Q: What does DFT-r2SCAN give for Mg$_{2}$Pt$_{5}$Au in Pbam, #55?
A: The states at Fermi level with spin-orbit coupling is 0.83 per eV per atom.

Task: estimate the DFT-r2SCAN result for Hf$_{2}$ZrZnN in Cmcm, #63.
Answer: states at Fermi level with spin-orbit coupling 0.68 per eV per atom and cohesive energy with spin-orbit coupling 5.77 eV/atom

Task: estimate the r²SCAN+rVV10 result for CrSnS$_{2}$ in Cm, #8.
Answer: states at Fermi level with spin-orbit coupling 0.26 per eV per atom

Q: What does DFT-r2SCAN give for HfPd2Zn3 in P4mm?
A: The states at Fermi level with spin-orbit coupling is 0.43 per eV per atom.

Task: estimate the DFT-r2SCAN result for Sr$_{3}$Sn$_{13}$ in Amm2, #38.
Answer: states at Fermi level with spin-orbit coupling 0.45 per eV per atom

Task: estimate the DFT-r2SCAN result for Co2TaIn in Fm-3m.
Answer: states at Fermi level with spin-orbit coupling 0.20 per eV per atom

Q: What does DFT-r2SCAN give for ScRhPo in F$\bar{4}$3m, #216?
A: The states at Fermi level with spin-orbit coupling is 0.02 per eV per atom.

Task: estimate the DFT-r2SCAN result for Ta8Nb2Au in C2/m.
Answer: states at Fermi level with spin-orbit coupling 0.83 per eV per atom